Computed values

r2SCAN predicts that ordered PdSe0.5S0.5 (P42) has a density of 7.17 g/cm^3, a decomposition energy (negative if stable) of 27 meV per atom, a crystal binding energy relative to isolated atoms of 3.83 eV/atom and a DOS at the Fermi level of 0.02 per eV per atom.
r2SCAN gives Hf6ON2 (P-31m) a density of 13.51 g/cm^3, a decomposition energy (negative if stable) of 40 meV per atom, a crystal binding energy relative to isolated atoms of 7.20 eV/atom and a DOS at the Fermi level of 0.64 per eV per atom.
r2SCAN predicts that Fe6Ga2Al (C2/m) has a density of 7.40 g/cm^3, a decomposition energy (negative if stable) of 27 meV per atom, a crystal binding energy relative to isolated atoms of 4.27 eV/atom and a DOS at the Fermi level of 0.41 per eV per atom.
r²SCAN+rVV10 predicts that PaSb2 (P4/nmm) has a density of 9.72 g/cm^3, a decomposition energy (negative if stable) of -122 meV per atom, a crystal binding energy relative to isolated atoms of 4.78 eV/atom and a DOS at the Fermi level of 0.78 per eV per atom.